AlPt4Sc2Ge (space group Amm2) was studied in r²SCAN, where its average QTAIM atomic volume of Sc equals 10.2 Å3, its average QTAIM atomic volume of Pt equals 23.0 Å3, its average QTAIM atomic volume of Al equals 5.7 Å3 and its average QTAIM atomic volume of Ge equals 13.7 Å3.